Computed values

1. CH2 adsorbed on Ir(111) already carrying 7.8 CO adsorbates per square nanometre, slab cell with a surface area of 1.03 nm²: rev-vdW-DF2 (remark: the layer rearranges into a higher form than its reference, and a lower one may exist) closest C(ads)–Ir(surf) contact 2.08 Å, C–H bond distance in the adsorbate 1.10 Å
2. cyclo[C(CC)CCHCHCH] adsorbed on Al/Ir-terminated IrAl(110): rev-vdW-DF2 closest C(ads)–Ir(surf) contact 2.00 Å, closest C(ads)–Al(surf) contact 2.15 Å, longest intra-adsorbate C-C bond length 1.49 Å